{"formula": "SnCdS2", "case": "2D sheet", "xc": "HSE06@PBE", "calculated band gap [eV]": 2.52}
{"formula": "ordered PtSSe0.5Te0.5", "sg": "Cm", "case": "uniaxially strained by -1% along [100]", "xc": "PET-OMat-S (machine-learned potential)", "remark": "doubtful: it relaxed to a cell whose proportions differ from the given one's by over 8%", "volume [Å³/atom]": 21.8}
{"formula": "ZrWS4", "sg": "P2/m", "xc": "rev-vdW-DF2", "volume [Å³/atom]": 19.5}
{"formula": "Ba2PSbO6", "sg": "Fm-3m", "xc": "MACE-MPA-0 (machine-learned potential)", "bulk modulus [GPa]": 129}
{"formula": "Nb3MoO8", "sg": "C222", "case": "uniaxially strained by -0.75% along [001]", "xc": "PBEsol", "density of states within about 0.4 eV of the Fermi level [states/eV per atom]": 0.171, "energy relative to the unstrained cell [meV/atom]": 0.534, "uniaxial stress, positive in tension [GPa]": -1.753}
{"formula": "ZrTaInC", "sg": "P-6m2", "xc": "LDA", "density of states within about 0.2 eV of the Fermi level [states/eV per atom]": 0.356}
{"formula": "NiZnTe2", "sg": "R3m", "xc": "PBEsol", "density of states within about 0.2 eV of the Fermi level [states/eV per atom]": 0.760, "mean Fermi velocity [10⁵ m/s]": 4.639}
{"formula": "Sc3NTe3", "sg": "P-62m", "xc": "PET-OMat-S (machine-learned potential)", "formation energy [eV/atom]": -1.22}